Computed values

Task: estimate the HSE06 hybrid DFT result for a single O vacancy near where Al2O3 meets the As-terminated (001) face of GaAs (d = 4.0 Å from interface 1 (upper As-terminated GaAs(001)/a-Al2O3 interface) into amorphous Al2O3, coordinated by 3 Al) (remark: one site in one model; one charge is only metastable; not converged with the cell's size; this method missed its lab check; includes rebonding).
Answer: mass-weighted displacement ΔQ between the charge states (+1/0) 9.1 amu^½ Å

Task: estimate the HISS result for a Li–O defect pair (Li_Ga–O_N) in α-GaN (net magnetization 2 μB (q = +1), 1 μB (q = 0)).
Answer: mass-weighted displacement ΔQ between the charge states (+1/0) 2.01 amu^½ Å and largest displacement of an atom between the charge states (+1/0) 0.28 Å

Q: What does HISS give for an Al–C defect pair (Al_Si–C_Si) in beta-Si3N4 (total magnetic moment 1 μB for q = 0 and 0 μB for q = -1, metastable configuration at q = 0)?
A: The mass-weighted displacement ΔQ between the charge states (0/-1) is 1.19 amu^½ Å and the largest displacement of an atom between the charge states (0/-1) is 0.13 Å.

Task: estimate the HSE06 hybrid DFT result for interstitial-type O defect near the boundary of non-crystalline HfO2 on non-crystalline InGaZn4O7 (1.0 Å from interface 2 in a-InGaZn4O7, bonded to 2 O for q = +2 and to 2 Hf + 1 Zn for q = -2) (remark: one site in one model; the glass itself may hold the carrier; includes a wider rearrangement of the stack; the defect moves or rebonds away from this site; not converged with the cell's size; its depth differs with its charge; this method missed its lab check; includes rebonding).
Answer: mass-weighted displacement ΔQ between the charge states (0/-2) 28.6 amu^½ Å

Q: What does HSE06 hybrid DFT give for a Mo interstitial in corundum (Al2O3) (net magnetization 1 μB (q = -1), 0 μB (q = -2)) (remark: one charge is never the lowest (negative U))?
A: The mass-weighted displacement ΔQ between the charge states (-1/-2) is 1.23 amu^½ Å and the largest displacement of an atom between the charge states (-1/-2) is 0.08 Å.

Task: estimate the DD-r²SCAN result for Se on a lattice site in cubic diamond (C) (net magnetization 1 μB (q = +1), 0 μB (q = 0)).
Answer: mass-weighted displacement ΔQ between the charge states (+1/0) 1.14 amu^½ Å and largest displacement of an atom between the charge states (+1/0) 0.11 Å

Task: estimate the r2SCAN meta-GGA result for a S–C defect pair (S_C–C_i) in 4H-SiC (space group #186) (at the h site of C, total magnetic moment 1 μ_B for q = +1 and 0 μ_B for q = 0, metastable configuration for q = 0).
Answer: mass-weighted displacement ΔQ between the charge states (+1/0) 1.90 amu^½ Å and largest displacement of an atom between the charge states (+1/0) 0.27 Å

Q: What does DD-r²SCAN give for N incorporated on the O sublattice in monoclinic ZrO2 (O site surrounded by 3 Zr atoms averaging 2.09 Å away, m_tot(q = +3) = 0 μB, m_tot(q = +2) = 1 μB, q = +3 not in its ground-state configuration) (remark: one charge is never the lowest (negative U); a lower electronic state was found)?
A: The mass-weighted displacement ΔQ between the charge states (+3/+2) is 2.44 amu^½ Å and the largest displacement of an atom between the charge states (+3/+2) is 0.25 Å.

Task: estimate the DD-r²SCAN result for Fe on Y's site in cubic Y2O3 (space group Ia-3) (on the Y site with 6 O neighbours at a mean 2.28 Å, net spin 3 μB at charge +2 and 4 μB at charge +1).
Answer: mass-weighted displacement ΔQ between the charge states (+2/+1) 2.27 amu^½ Å and largest displacement of an atom between the charge states (+2/+1) 0.29 Å

Task: estimate the DD-r²SCAN result for W on Ti's site in tetragonal SrTiO3 (space group I4/mcm) (net spin 0 μB at charge +2 and 1 μB at charge +1) (remark: depends on the cell's size; may include a distortion of the host itself).
Answer: mass-weighted displacement ΔQ between the charge states (+2/+1) 2.23 amu^½ Å and largest displacement of an atom between the charge states (+2/+1) 0.10 Å

Q: What does HSE06 hybrid DFT give for the H interstitial at the SiO2/Si0.75Ge0.25(110) interface (Si0.75Ge0.25 strained to Si) (host a-SiO2, depth from interface 1: 4.3 Å, bonded neighbors: 1 Si at q = +1, 1 Si at q = -1) (remark: one site in one model; one charge is only metastable; its rebonding leaves an atom further out short of a bond; this method missed its lab check; includes rebonding)?
A: The mass-weighted displacement ΔQ between the charge states (0/-1) is 6.2 amu^½ Å.

Task: estimate the r2SCAN meta-GGA result for S incorporated on the O sublattice in tetragonal rutile SnO2 (total magnetic moment 0 μB for q = +6 and 1 μB for q = +5, metastable configuration at q = +5) (remark: it has rearranged away from the named sites; one charge is never the lowest (negative U); the same atoms are lower as another defect; an unsure charge correction).
Answer: mass-weighted displacement ΔQ between the charge states (+6/+5) 5.74 amu^½ Å and largest displacement of an atom between the charge states (+6/+5) 0.58 Å